DFT results

Task: estimate the DFT-PBE result for an isolated sheet of TaHf3SSe7 (Cm) (thickness 1 layer) (remark: doubtful: it includes the strain energy of another functional's geometry).
Answer: heat of formation -1.21 eV/atom

Q: What does DFT-PBE give for a (110)-oriented Heusler MnCo2Ti surface (Fm-3m) (6.2 Å thick film) (remark: doubtful)?
A: The computed bandgap energy is 0.00 eV.

Task: estimate the DFT (LDA) result for the (100) surface of GaNO4 (I-4) (4.5 Å film).
Answer: ionisation energy 8.10 eV

Q: What does PBEsol+D3 give for a sheet of BiSbSTe2 (R3m) (1 layer) (remark: doubtful)?
A: The CBM depth below vacuum is 4.37 eV.

Q: What does DFT-PBEsol give for the (100) surface of Sr2Ca2SiGe (Pmn21) (4.9 Å film)?
A: The work function φ is 2.11 eV.

Task: estimate the rSCAN result for GeC (R3m).
Answer: computed largest spacing between adjacent energy levels near the Fermi level 2.320 eV and computed highest occupied to lowest unoccupied eigenvalue gap 2.320 eV

Q: What does SevenNet-0 (machine-learned potential) give for ordered Ga0.5Al0.5P0.5Sb0.5 (R3m)?
A: The volume is 25.3 A^3/atom.

Task: estimate the DFT-PBEsol result for a (001)-oriented Bi2Se3 surface (Pnma) (11.4 Å thick film).
Answer: ionisation energy 5.43 eV

Q: What does PET-OMat-S (machine-learned potential) give for SnInAg2 (P21/m) (remark: doubtful: it relaxed to a cell whose proportions differ from the given one's by over 8%)?
A: The heat of formation is 0.01 eV/atom.

Q: What does DFT-PBEsol give for substitutional As on the S site (AsS) in a sheet of ordered WSe1.5S0.5 (16.7% As substitution) (remark: doubtful)?
A: The work function φ is 5.17 eV.

Task: estimate the DFT-PBEsol result for a (100)-oriented GeSc2Se2Te2 surface (Imm2) (11.2 Å thick film).
Answer: mean nearest-neighbor separation 2.622 Å, vertical distance between the film's topmost and bottommost nuclei 9.566 Å and closest atom–atom distance 2.525 Å

Q: What does PET-OMat-S (machine-learned potential) give for CuYAs2 (P4/nmm)?
A: The heat of formation is -0.82 eV/atom.

Task: estimate the DFT-PBEsol result for a (010)-oriented NbTiGe2 surface (Cmmm) (7.0 Å thick film).
Answer: mean nearest-neighbor separation 2.610 Å, vertical distance between the film's topmost and bottommost nuclei 4.737 Å and closest atom–atom distance 2.595 Å

Q: What does PET-OMat-S (machine-learned potential) give for ordered In0.5Ga0.5Bi (P-4m2)?
A: The heat of formation is 0.06 eV/atom.

Task: estimate the PBE+D3(BJ) result for an isolated sheet of ordered In0.5Ga0.5Se (P63mc) (N = 2 layers).
Answer: mean nearest-neighbor separation 2.571 Å, out-of-plane distance between the outermost atoms 13.33 Å and mean layer spacing 8.211 Å

Task: estimate the PET-MAD-S 1.6 (machine-learned potential) result for Ta2Ga3 (P4/m) (remark: without LO-TO splitting).
Answer: top zone-centre optical mode 238 cm-1

Task: estimate the DFT-PBEsol result for the (11-20) surface of GaAlO3 (R3c) (7.3 Å film).
Answer: ionisation energy 7.08 eV

Task: estimate the PBEsol+D3(BJ) result for the (100) surface of Al3PAs2 (I-4m2) (4.0 Å film) (remark: doubtful: it includes the strain energy of another functional's geometry).
Answer: surface energy γ 0.99 J m⁻²

Q: What does PBE0@PBE give for a (100)-oriented Cd3SSeTe surface (Imm2) (6.6 Å thick film)?
A: The CBM depth below vacuum is 3.63 eV.

Q: What does DFT-PBE give for the (110) surface of chalcopyrite CuInS2 (I-42d) (3.9 Å film)?
A: The ionisation energy is 5.43 eV.
In the lab, CuInS2 (I-42d) shows an ionisation energy of 5.05 eV.

Q: What does HSE06@PBE give for a (110)-oriented CsCl-type CsBr surface (Pm-3m) (18.0 Å thick film)?
A: The CBM depth below vacuum is 0.97 eV.

Task: estimate the HSE06@PBE result for an isolated sheet of ordered W0.5Mo0.5Se1.5Te0.5 (Pmc21) (thickness 1 layer) (remark: doubtful).
Answer: CBM depth below vacuum 3.51 eV

Task: estimate the DFT-PBE result for NiCo2Si6 (Immm).
Answer: D(E) averaged from about 0.2 eV below to about 0.2 eV above EF 0.236 states/eV per atom

Q: What does WC give for InGa2Al2P5 (Cm)?
A: The average electron effective mass is 0.35 m_e.